First-principles data

Formula; Symmetry; Case; measured; Functional; Remark; Result
CaCu5-type Co5Th; -; no spin; -; r²SCAN; -; "density 10.97 g/cm³; cohesive energy 4.73 eV/atom; states at Fermi level 1.838 per eV per atom"
CaCd2ClHHg2O5; R-3m; (0001) surface; -; r²SCAN+rVV10; -; "semilocal ionisation energy 8.06 eV; semilocal electron affinity 6.40 eV"
NiPd3; P-3m1; -; -; r²SCAN; the magnetic order is undecided; "largest atomic moment 1.21 μB; magnetisation 0.00 T; size of the spin polarisation at Fermi level 0.00 %; lead of parallel spins over the best other order 0.0 meV per magnetic atom"
Ti5TaPd8; Pmmm; -; -; r²SCAN; -; bulk modulus 173 GPa
La3Mg2Be4P3N12; C2; -; -; r²SCAN+U ΔSCF, scaled to measurement; -; estimated energy of Ce³⁺'s lowest 4f-5d absorption 1.99 eV
ruthenium monosilicide; Pnma; -; RuSi (phase not stated): formation enthalpy -67 kJ/mol (298 K); r²SCAN; -; formation energy -0.58 eV per atom
Ti4Co9Al3; P4/mmm; -; -; r²SCAN; -; volume 12.2 Å³ per atom
Al2Co3Fe; P4/mmm; (110) surface; -; r²SCAN; -; "adsorption energy of COOH by r2SCAN -1.48 eV; adsorption energy of HCOO by r2SCAN -1.77 eV; adsorption energy of COOH less that of HCOO by r2SCAN 0.29 eV"
Cs5K24; I-43m; -; -; r²SCAN; -; "shear modulus 1 GPa; Young's modulus 3 GPa"
HfTi3C4; R-3m; -; -; r²SCAN; -; formation energy -0.97 eV per atom
BiCu2S4Sb; Pmn21; scheme: MBD-FI, parts: layers; -; HSE06+TS (on r²SCAN+rVV10's structures); -; exfoliation energy in HSE06+TS 56.5 meV/Å²
AlCoNb; Cmcm; (001) surface; -; RPBE; on the Nb side of (001), with the saddle 0.43 eV below the gas; barrier to splitting gaseous N2 in RPBE 0.00 eV
Al4As4MgTe; P21; carriers: holes; -; HSE06; -; "hole mass in HSE06, in the lightest direction 0.36 mₑ; hole mass in HSE06, in the heaviest direction 1.10 mₑ; assured density-of-states mass of the holes in HSE06 0.58 mₑ; complexity factor of the holes in HSE06 0.9; assured complexity factor of the holes in HSE06 0.9; least vertical distance from the holes' band to the next, near its edge, in HSE06 0.05 eV"
SmRu2Si2; I4/mmm; -; -; r²SCAN; 4f moments left out; magnetic moment 0.00 μB per atom
K3NaO6Sn4; R3; -; -; HSE06; -; "theoretical least direct gap 1.79 eV; theoretical band gap with spin-orbit coupling 1.70 eV; density 4.14 g/cm³; energy above competing phases 43 meV/atom"
Ba3Br2Ca4H12; P-6; -; -; r²SCAN; -; "density 3.58 g/cm³; energy above competing phases 78 meV/atom; cohesive energy 3.03 eV/atom"